DFT results

TaVB3 in Cmcm, #63, dilute-limit Ag incorporation by r2SCAN => Ag solution energy E_sol 2.82 eV, silver solution energy E_sol at saturation 2.82 eV, volume change per Ag solute atom 4.8 Å3
Ti4MoC4 in I4/m, #87, dilute-limit Ag incorporation by r2SCAN => Ag solution energy E_sol 2.63 eV, silver solution energy E_sol at saturation 2.63 eV, volume change per Ag solute atom 2.9 Å3